DFT results

Compound, Space group, Case, Functional, Result
AgPdZr, No. 107, "(1 1 0) surface plane, 7.4 Å slab", HSE06, theoretical bandgap 0.00 eV
RuCo3Si4, P4/mmm, -, PBEsol, density of states within about 0.4 eV of the Fermi energy 0.686 states/eV per atom